First-principles data

crystal, case, functional, remark, result
CoCp(CO) adsorbed on Al/Co-terminated CoAl(110), -, RPBE//rev-vdW-DF2, the same calculation in rev-vdW-DF2 missed its lab check, "formation energy taking Co(s), CH4(g), H2O(g) and H2(g) as the reference states 7.56 eV"
outward fluorine transport at the (110)-oriented molybdenum surface, "the most weakly bound atom of an adsorbed layer of 5.3 F atoms/nm² (3 per cell), with the others left on the surface, from its most stable site 2.15 to 4.3 Å deep to that on the surface", BEEF-vdW + harmonic transition-state theory on rescaled rev-vdW-DF2 geometries and vibrations, not checked against measurements; the saddle leads to a state with another adatom moved, base-10 logarithm of the rate constant in s⁻¹ at 200 °C 6.0; base-10 logarithm of the rate constant in s⁻¹ at 300 °C 7.2; base-10 logarithm of the rate constant in s⁻¹ at 400 °C 8.1